Calculated properties

Q: What does HSE12 give for a (1 0 0)-oriented surface of MoSrO$_{4}$ [Cmcm] (t$_{film}$ = 11.4 Å)?
A: The electron affinity is 2.75 eV.

Task: estimate the revTPSS result for a sheet of Sn2TeS6 [P-31m] (1 layer).
Answer: electron affinity 4.88 eV

Q: What does HSE06 hybrid DFT give for a (11$\bar{2}$0)-oriented surface of CsIBr$_{2}$ [R$\bar{3}$m] (t$_{film}$ = 12.8 Å)?
A: The electron affinity is 3.64 eV.

Task: estimate the DFT (PBEsol) result for a (11$\bar{2}$0)-oriented surface of Li$_{2}$S [P6$_{3}$/mmc] (t$_{film}$ = 7.8 Å).
Answer: electron affinity 1.77 eV

Q: What does r²SCAN+rVV10 give for a sheet of HfS2 [R-3m] (3 layers)?
A: The electron affinity is 5.20 eV.

Task: estimate the HSE06 hybrid DFT result for a (1 0 0)-oriented surface of Ti$_{2}$CaSrO$_{6}$ [I$\bar{4}$2m] (t$_{film}$ = 10.8 Å).
Answer: electron affinity 3.20 eV

Q: What does DFT (PBEsol) give for a (1 1 0)-oriented surface of ordered MgS$_{0.5}$Te$_{0.5}$ [I$\bar{4}$2d] (t$_{film}$ = 6.4 Å)?
A: The electron affinity is 3.23 eV.

Task: estimate the MS0 result for a two-dimensional structure of ordered GaSe$_{0.5}$S$_{0.5}$ [P2/m] (2-layer slab).
Answer: electron affinity 3.67 eV

Task: estimate the HSE06+D3(BJ) result for a two-dimensional structure of Pt$_{3}$VS$_{3}$Se$_{5}$ [Cm] (2-layer slab) (remark: doubtful: this k-mesh is coarse for a metal).
Answer: electron affinity 5.15 eV

Task: estimate the HSE06 hybrid DFT result for a (0 0 1)-oriented surface of CdFrI$_{3}$ [C2/m] (t$_{film}$ = 6.1 Å).
Answer: electron affinity 2.36 eV

Task: estimate the r2SCAN meta-GGA result for a (1 0 0)-oriented surface of NbRb$_{2}$O$_{3}$F [I4mm] (t$_{film}$ = 4.0 Å).
Answer: electron affinity 0.58 eV

Task: estimate the HISS+SOC result for a (1 1 0)-oriented surface of MgSbSe$_{2}$Br [C2/m] (t$_{film}$ = 11.3 Å).
Answer: electron affinity 4.00 eV

Q: What does r²SCAN+rVV10 give for a (0 1 0)-oriented surface of Sc$_{2}$S$_{3}$ [Fddd] (t$_{film}$ = 10.3 Å)?
A: The electron affinity is 4.37 eV.

Q: What does HSE06+D3 give for a two-dimensional structure of In$_{2}$Po$_{5}$ [C2/m] (2-layer slab)?
A: The electron affinity is 3.78 eV.

Q: What does PBEsol+D3 give for a sheet of SnAs [R3m] (2 layers)?
A: The electron affinity is 4.41 eV.

Q: What does HSE06 hybrid DFT give for a (10$\bar{1}$0)-oriented surface of Cd$_{2}$ZnBe$_{3}$Se$_{3}$Te$_{3}$ [P31m] (t$_{film}$ = 6.1 Å)?
A: The electron affinity is 3.22 eV.

Q: What does DFT (PBEsol) give for the (100) surface of Cd2Zn3SSe4 [C2] (9.1 Å film)?
A: The electron affinity is 4.37 eV.

Q: What does HSEsol give for a (0 1 0)-oriented surface of ordered Cd$_{0.75}$Hg$_{0.25}$S [Pmn2$_{1}$] (t$_{film}$ = 14.3 Å)?
A: The electron affinity is 4.59 eV.

Task: estimate the HSE06 hybrid DFT result for the (010) surface of BiVO4 [Pbcn] (5.9 Å film).
Answer: electron affinity 4.22 eV

Task: estimate the HSE06 hybrid DFT result for a (110)-oriented film of Ga$_{2}$NP (about 9 Å thick, orientation given in the ordered crystal's axes, with arsenic in place of the outermost phosphorus).
Answer: electron affinity 3.52 eV

Q: What does HSE06 hybrid DFT give for a two-dimensional structure of CoCl$_{3}$ [R$\bar{3}$] (3-layer slab)?
A: The electron affinity is 4.87 eV.

Q: What does DFT (PBEsol) give for the (11-20) surface of In3AlAs2Sb2 [P3m1] (4.4 Å film)?
A: The electron affinity is 3.70 eV.

Q: What does r2SCAN meta-GGA give for Sn substituting for Al in a sheet of AlCl3 (1 in 8)?
A: The electron affinity is 5.44 eV.

Task: estimate the TASK result for a (11$\bar{2}$0)-oriented surface of Hg$_{4}$CdSe$_{2}$Te$_{3}$ [R3m] (t$_{film}$ = 4.5 Å).
Answer: electron affinity 3.39 eV